Calculated properties

Within r2SCAN+rVV10, a freestanding β-phase ZrNCl monolayer with one Cl atom replaced by Zr (remark: a further charge may be stable) is found to have a most stable charge with Fermi level in mid gap of 2 e.